Computed values

Compound; Space group; Theory; Excess enthalpy over a mechanical mixture of P63mc CdS and P63mc HgS [meV atom⁻¹]
orthorhombic HgCd2S3; Cmc2_1; rev-vdW-DF2; 2.722